Simulation summary

| Formula | Space group | System | Functional | Remark | Result |
|---|---|---|---|---|---|
| SbSe$_{2}$ | C2/m | free-standing 2D crystal, 1 layer | revTPSS | - | electron effective mass 0.40 m₀ |
| intermetallic Hf$_{4}$CoZn | P4/mmm | - | r2SCAN+rVV10 | - | atomic volume 18 Å³ per atom |
| CaMnIrGe$_{2}$ (calcium manganese iridium germanide) | I$\bar{4}$m2 | (100)-oriented surface, 8.0 Å film | HSE | doubtful: it includes the strain energy of another functional's geometry | surface energy γ 1.2 J m-2 |
| GdCu$_{2}$O$_{4}$ (gadolinium copper oxide) | I4$_{1}$/a | N on the O site (N$_{\mathrm{O}}$), 1 in 16 | SevenNet-0 (machine-learned potential) | - | substitution energy 3.7 eV |